Calculated properties

Within rev-vdW-DF2, chd adsorbed on Ir(111) precovered with 1.9 (Cp) per nm² (1.61 nm² cell, chd: 1,3-cyclohexadiene) (remark: the layer has a lower arrangement that the search missed) is found to have a shortest bond from adsorbate C to surface Ir of 2.14 Å and a longest C-C bond length within the adsorbate of 1.53 Å.

the complex formed between RuF5 and CH3 prior to the gas-phase abstraction yielding RuF4 and CH3F (quintet) was studied in PBE0-D3(BJ)//ωB97X-D3(BJ) (remark: not checked against measurements), where its enthalpy at 298 K relative to the separated reactants equals -92.1 kJ/mol.

gaseous GaCl2(NEtMe) (name: dichloro(ethylmethylamido)gallium) was studied in binary-encounter-Bethe (BEB) theory on G0W0 levels//ωB97X-D3(BJ) (remark: this method missed its lab check), where its peak total electron-impact ionization cross section equals 20.3 Å².

Within r2SCAN, interstitial-type O defect near the boundary of non-crystalline ZrO2 on non-crystalline Al2O3 (5.3 Å into the amorphous ZrO2 from interface 1, bonded to 1 O + 2 Zr at charge +2, bonded to 3 Zr at charge -2) (remark: one site in one model; the glass itself may hold the carrier; not converged with the cell's size; its depth differs with its charge; the same calculation in HSE06 missed its lab check) is found to have a transition level above valence band of amorphous ZrO2 (0/-2) of 0.94 eV.

A substitutional Ge impurity at the Al site paired with a substitutional Ge impurity at the Al site in sapphire (Al2O3) (charge +1, spin 1/2, about C3 symmetry, nucleus: Al with 6 O at 1.83 to 2.01 Å, 3.7 Å from the atom with the most spin, mean of 3 alike) was studied in HSE06 (remark: this charge is never the stable one; the isotropic part lacks core polarization), where its principal ²⁷Al hyperfine value (smallest in size) equals 4.82 MHz, its principal ²⁷Al hyperfine value (middle in size) equals 5.22 MHz and its principal ²⁷Al hyperfine value (largest in size) equals 6.88 MHz.

silicon-doped, cation-deficient ZnO, hexagonal BN-like polymorph with planarity enforced, 2.08% dopant and 2.08% compensating vacancies on cation sites (stress-free, one quasi-random Zn46SiO48 cell) was studied in r²SCAN+rVV10, where its effective coordination number of Zn equals 4.4, its mean bond length of Zn equals 2.019 Å, its effective coordination number of Si equals 4.5, its mean bond length of Si equals 1.725 Å, its effective coordination number of O equals 4.2 and its mean bond length of O equals 2.001 Å.

A substitutional Sc impurity at the Hf site paired with a substitutional Nb impurity at the Hf site in monoclinic HfO2 in No. 14 (charge -1, spin 1/2, about C1 symmetry, nucleus: O with 1 Nb at 2.04 Å and 2 Hf at 2.04 to 2.14 Å, 2.04 Å from the atom with the most spin) was studied in HSE06, where its isotropic ¹⁷O hyperfine coupling a equals 2.36 MHz, its axial ¹⁷O hyperfine coupling b (A∥ = a + 2b) equals -3.71 MHz, its quadrupole coupling eQVzz/h of ¹⁷O equals -1.49 MHz, its field-gradient asymmetry η equals 0.79, its net spin on the atom (in its Voronoi cell) equals 0.030 electrons and its net p spin on the atom (in its PAW sphere) equals 0.005 electrons.

The recoil ejection of Cl from the surface of pristine Cu(111) after an uptake of 9.1 Cl atoms nm⁻² (kick along the outward normal to the Cl atom, which has 3 Cl-Cu bonds to the surface and is outermost, 0.66 nm² cell at 0 K, one trajectory after a recoil of 3.021 eV) was studied in r²SCAN molecular dynamics, where its magnetic moment within the Cl's atomic spheres (at 14.62 fs) equals 0.00 μB, its magnetic moment within the Cl's atomic spheres (at 28.21 fs) equals 0.00 μB, its magnetic moment within the Cl's atomic spheres (at 48.31 fs) equals 0.00 μB, its magnetic moment within the Cl's atomic spheres (at 73.52 fs) equals 0.36 μB and its magnetic moment within the Cl's atomic spheres (at 100.31 fs) equals 0.45 μB.

Within HSE06, a substitutional Cr impurity at the Zr site in zircon (ZrSiO4) (remark: less sure for a partly filled d or f shell; the host's gap may be too narrow; this method missed its lab check) is found to have a transition level above valence band (+1/0) of 0.58 eV, a transition level below conduction band (+1/0) of 5.87 eV, a transition level above valence band (0/-1) of 1.30 eV, a transition level below conduction band (0/-1) of 5.16 eV, a transition level above valence band (-1/-2) of 4.37 eV and a transition level below conduction band (-1/-2) of 2.09 eV.

Within r²SCAN+rVV10//rev-vdW-DF2, CH2C(O)CHC(O)O adsorbed on Rh(100) (remark: the same calculation in rev-vdW-DF2 missed its lab check) is found to have a formation energy (against CH4(g), H2O(g) and H2(g)) of 4.03 eV.

Ni(iPr-dad)2 adsorbed on Ni/Si-terminated NiSi(111) precovered with 7.8 Ni per nm² (1.54 nm² cell, iPr-dad: 1,4-diisopropyl-1,4-diazabutadiene) was studied in optB88-vdW//rev-vdW-DF2 (remark: the same calculation in rev-vdW-DF2 missed its lab check on clean surfaces; it binds differently on the clean surface), where its change in adsorption energy from the clean surface (positive if weaker) equals -1.03 eV.

A freestanding (01-11) thin film (t = 1.87 nm) of Ta2N in No. 164 (24 atomic layers, both faces Ta-terminated and cut 0.18 Å above the next N layer) was studied in r2SCAN (remark: not checked against measurements), where its excess energy over the bulk crystal (0 K) equals 0.174 eV/atom and its excess energy per nominal surface area (0 K) equals 1.96 J/m².

Within r2SCAN, a substitutional La impurity at the Hf site paired with a substitutional C impurity at the O site in HfZrO4 in No. 7 (polar orthorhombic phase, Hf and Zr in alternate (001) planes, charge -1, on the O site with 2 Hf at 2.12 to 2.24 Å and 2 Zr at 2.15 to 2.26 Å) (remark: such values missed their lab check) is found to have an initial-state O 1s binding-energy shift from the perfect crystal (one atom 3.1 Å from the defect's centre) of -0.24 eV, an initial-state O 1s binding-energy shift from the perfect crystal (one atom 3.2 Å from the defect's centre, the lower in value of 2 sorts there) of -0.44 eV, an initial-state O 1s binding-energy shift from the perfect crystal (one atom 3.2 Å from the defect's centre, the higher in value of 2 sorts there) of -0.38 eV, an initial-state O 1s binding-energy shift from the perfect crystal (one atom 3.3 Å from the defect's centre) of -0.17 eV and an initial-state O 1s binding-energy shift from the perfect crystal (one atom 3.7 Å from the defect's centre) of -0.33 eV.

Within RPBE on r²SCAN geometries, Mg on Ti's site in Ti2AlN in P63/mmc (remark: not checked against measurements) is found to have a solution energy (against bulk Mg and bulk Ti) of 1.85 eV.

Within LAK on r²SCAN geometries, beryllium-doped GaAlAs2 (P-4m2) with [Be_Ga] = 1.4×10²¹ cm⁻³ (12.5% of that sublattice) (ordered alloy, periodic array of neutral dopants, at the undoped r2SCAN lattice, no spin-orbit coupling) (remark: not checked against measurements) is found to have an energy of the conduction valley at Γ relative to the band edge (undoped host) of 0.142 eV, a change on doping in the energy of the conduction valley at Γ relative to the band edge of -0.016 eV, an energy of the conduction valley at 0.94 of the way from Γ to M relative to the band edge (undoped host) of 0.247 eV and a change on doping in the energy of the conduction valley at 0.94 of the way from Γ to M relative to the band edge of -0.038 eV.

A substitutional Cl impurity at the C site in B4C in No. 8 (on the 2a site with 4 B neighbours at a mean 1.56 Å) was studied in DD-RSH-CAM, where its zero phonon line (electron capture at charge +3) equals 2.11 eV, its relaxation energy (electron capture at charge +3) equals 0.20 eV, its mean phonon energy (electron capture at charge +3) equals 80 meV, its lower bound on the Huang Rhys factor (electron capture at charge +3) equals 2.5, its classical barrier to nonradiative capture (electron capture at charge +3) equals 4.64 eV and its emission peak if radiative (electron capture at charge +3) equals 1.91 eV.